| crystal | symmetry | method | remark | result |
|---|---|---|---|---|
| Ti2MoCu | Fm-3m, cubic | PET-OMat-S (machine-learned potential) | - | incompressibility 144 GPa |
| HgBe2S2Se | R3m, rhombohedral | HISS+SOC | without LO-TO splitting | highest Γ-point phonon frequency 618 cm-1 |
| TiPtAuLi | I-4m2, tetragonal | r2SCAN meta-GGA | - | average DOS within approximately ±0.2 eV of the Fermi level 0.634 states/eV per atom; mean Fermi velocity ⟨vF⟩ 5.353 10⁵ m/s; unscreened plasma energy averaged over polarisation directions 5.688 eV; ωp (basal plane) 5.691 eV; c-axis Drude plasma frequency 5.681 eV; product of resistivity and electron mean free path, averaged over directions 8.374 10⁻¹⁶ Ω m² |
| Ta2ZrMoC4 | Pmmm | DFT (PBEsol) | - | average DOS within approximately ±0.2 eV of the Fermi level 0.349 states/eV per atom; Voigt–Reuss–Hill shear modulus 209.3 GPa; isotropic Young's modulus in the Voigt–Reuss–Hill (VRH) scheme 514.8 GPa; Poisson's ratio νH in the Hill approximation 0.230; polycrystalline longitudinal sound velocity 7.315 km s⁻¹; transverse sound velocity vt of the polycrystalline aggregate 4.332 km s⁻¹ |
| BaSe2 | I4/mmm, tetragonal | HSE06@PBE | - | calculated electronic band gap 1.9 eV |
| ZnPbHg2SeTe3 | Pmm2, orthorhombic | r2SCAN-L | doubtful: it relaxed to a cell whose proportions differ from the given one's by over 8% | E_form -0.3 eV/atom |
| W3Te4 | P63/m, hexagonal | HSE06 hybrid DFT | - | average volume per atom 24 Å3/atom |
| Ta2Ni | P4/nmm, tetragonal | HISS+SOC | doubtful: the k-mesh, or the interpolation on it, may be too coarse | average DOS within approximately ±0.2 eV of the Fermi level 0.589 states/eV per atom |